Task: estimate the MACE-MPA-0 (machine-learned potential) result for trigonal Sc$_3$HfSn$_2$N$_2$ [P3m1].
Answer: mean atomic volume 17.1 A^3/atom

Task: estimate the PBE0-1/3 result for monoclinic KBr$_2$ [C2/m] (under biaxial strain of +4.5% in the (100) plane).
Answer: calculated E$_g$ 4.78 eV

Task: estimate the PBEsol+D3(BJ) result for triclinic K$_6$B$_2$SbAsP$_2$ [P1] (remark: doubtful: it includes the strain energy of another functional's geometry).
Answer: formation enthalpy -0.29 eV per atom

Q: What does r2SCAN meta-GGA give for AgLi2PS4 [I-42m] (+2.25% shear strain between [100] and [001])?
A: The elastic strain energy is 0.603 meV/atom and the shear component of the stress tensor is 0.430 GPa.

Q: What does r2SCAN meta-GGA give for hexagonal Hf$_2$S [P6$_3$/mmc]?
A: The ρ$_{ab}$ (phonon-limited, 300 K) is 45.39 μΩ·cm, the phonon-limited electrical resistivity ρ$_c$ at 300 K is 43.58 μΩ·cm, the EPC constant λ is 0.304 and the electronic mean free path ℓ at 300 K is 5.939 nm.

Task: estimate the PET-OMAD-S (machine-learned potential) result for orthorhombic ZrAuIn [Cmcm].
Answer: bulk modulus B 110 GPa

Q: What does CAM-B3LYP give for thortveitite-type Sc2Ge2O7 [C2/m]?
A: The calculated E$_g$ is 9.56 eV.

Task: estimate the GGA-PBEsol result for monoclinic Mg$_2$Cd$_2$Hg$_2$Te$_3$S$_3$ [C2].
Answer: mean atomic volume 28.6 A^3/atom